Calculated properties

With LAK on r2SCAN geometries, we obtain for an O atom (bonded to 2 In and 2 Zn; 2.70 Å from the defect) at interstitial H (charge -1; as H on metal; nearest metals Zn at 1.6 Å, Zn at 1.7 Å, Ga at 3.0 Å, In at 3.1 Å and Zn at 3.1 Å) in amorphous InGaZnO4 with a low mass density of 5.24 g cm⁻³ (remark: such values missed their lab check; a learned potential made the glass; usually not the lowest form at this charge; includes a lasting rearrangement of the glass) a ¹⁷O quadrupolar coupling constant C_Q of -1.47 MHz.